First-principles data

Mn3Co2Pt2Ni5 (#6), Ag replacing Pt (next to 4 Co, 4 Mn, 2 Ni and 2 Pt), site fraction 1/4 by GAM (remark: doubtful: it includes the strain energy of another functional's geometry) -> substitutional energy 1.30 eV
SrCa2ZnO4 (#63), Al replacing Zn, site fraction 1/4 by r²SCAN+SOC -> substitutional energy -1.37 eV
Ti2Pt (I4/mmm), Co substituting for Pt, 1 in 9 by r2SCAN meta-GGA -> substitutional energy 1.78 eV
TaAu4 (#139), Nb replacing Ta, site fraction 1/5 by r2SCAN meta-GGA -> substitutional energy -0.20 eV